Calculated properties

| crystal | space group | system | functional | theoretical widest band gap in the vicinity of the Fermi level [eV] | theoretical gap between the highest occupied and lowest unoccupied levels [eV] |
|---|---|---|---|---|---|
| InSc₃N₄ | I4/mmm | neutral vacant Sc site (Va_Sc) (site 1 of 2), 32 atoms/cell | DFT-PBEsol | 0.781 | 0.000 |